r2SCAN run on In2Ga3As3Bi2 (R3m, #160) (remark: without LO-TO splitting) finished: highest zone-center phonon = 241 cm-1
r2SCAN run on K2HgSe2 (I4/mmm) (remark: without LO-TO splitting) finished: highest zone-center phonon = 259 cm-1
HSE06 run on InGa3P2Sb2 (P-4m2) (remark: without LO-TO splitting) finished: highest zone-center phonon = 333 cm-1
r²SCAN+D3(BJ) run on Bi2GaInS2 (Cm, #8), sheared by +3.38% between the [001] and [010] axes (remark: without LO-TO splitting) finished: highest zone-center phonon = 292 cm-1
r²SCAN+rVV10 run on SnSeTe (P-3m1), on the lattice of PtSeTe (remark: without LO-TO splitting) finished: highest zone-center phonon = 221 cm-1
PET-MAD-S 1.6 (machine-learned potential) run on ZnPtYLa (Amm2, #38) (remark: without LO-TO splitting) finished: highest zone-center phonon = 164 cm-1
r2SCAN run on Hg4STe3 (R3m, #160) (remark: without LO-TO splitting) finished: highest zone-center phonon = 236 cm-1
PBEsol run on D022 Ni3W (remark: without LO-TO splitting) finished: highest zone-center phonon = 269 cm-1